First-principles data

Calculations on the (001) facet of Ni8W (space group I4/mmm) (3.5 Å thick layer) with r2SCAN meta-GGA yield a mean NN distance of 2.394 angstrom, a vertical distance between the film's topmost and bottommost nuclei of 1.764 angstrom and a smallest interatomic separation of 2.370 angstrom.

Calculations on the (101) facet of Ag4BaZn4 (space group I4/m) (8.1 Å thick layer) with r2SCAN meta-GGA yield a mean NN distance of 2.663 angstrom, a vertical distance between the film's topmost and bottommost nuclei of 6.064 angstrom and a smallest interatomic separation of 2.538 angstrom.

With r2SCAN meta-GGA, we obtain for the (001) surface of ScNbGe (space group I4/mmm) (14.8 Å film) a mean NN distance of 2.786 angstrom, a vertical distance between the film's topmost and bottommost nuclei of 12.46 angstrom and a smallest interatomic separation of 2.754 angstrom.

With r2SCAN meta-GGA, we obtain for the (11-20) facet of WC-type BRu (9.9 Å thick layer) a mean NN distance of 2.113 angstrom, a vertical distance between the film's topmost and bottommost nuclei of 8.485 angstrom and a smallest interatomic separation of 2.018 angstrom.

Calculations on the (100) surface of GaAl2As3 (space group Cmc21) (12.0 Å film) with HSE06 hybrid DFT yield a mean NN distance of 2.435 angstrom, a vertical distance between the film's topmost and bottommost nuclei of 10.44 angstrom and a smallest interatomic separation of 2.400 angstrom.

With DFT (PBEsol), we obtain for a (100) film of TaGeSb (about 7 Å thick (on the ordered crystal's own axes), with V for the outermost Ta) a mean NN distance of 2.647 angstrom, a thickness d from the bottommost to the topmost atom of 5.617 angstrom and a first-neighbor distance from a substitutional site to the film's host atoms of 2.496 angstrom.

With r2SCAN meta-GGA, we obtain for the (100) facet of CaCuGa2Pt (space group I-4m2) (8.2 Å thick layer) a mean NN distance of 2.555 angstrom, a vertical distance between the film's topmost and bottommost nuclei of 6.714 angstrom and a smallest interatomic separation of 2.439 angstrom.

With r2SCAN meta-GGA, we obtain for the (001) facet of Al12Cr (space group Im-3) (3.7 Å thick layer) a mean NN distance of 2.677 angstrom, a vertical distance between the film's topmost and bottommost nuclei of 2.801 angstrom and a smallest interatomic separation of 2.670 angstrom.

Calculations on the (101) facet of GaPtSi (space group P4/nmm) (10.1 Å thick layer) with r2SCAN meta-GGA yield a mean NN distance of 2.478 angstrom, a vertical distance between the film's topmost and bottommost nuclei of 8.345 angstrom and a smallest interatomic separation of 2.418 angstrom.

With HSE06+D3, we obtain for a sheet of BiS3Sb3Te3 (space group Pm) (N = 2 layers) a mean NN distance of 2.674 angstrom, a thickness d from the bottommost to the topmost atom of 17.96 angstrom and an average spacing between adjacent layers of 10.24 angstrom.

With r2SCAN meta-GGA, we obtain for the (11-20) surface of ZrAuCu (space group P-6m2) (8.9 Å film) a mean NN distance of 2.680 angstrom, a vertical distance between the film's topmost and bottommost nuclei of 6.805 angstrom and a smallest interatomic separation of 2.532 angstrom.

With r2SCAN meta-GGA, we obtain for the (100) facet of B19 AuTi martensite (18.4 Å thick layer) a mean NN distance of 2.798 angstrom, a vertical distance between the film's topmost and bottommost nuclei of 16.14 angstrom and a smallest interatomic separation of 2.757 angstrom.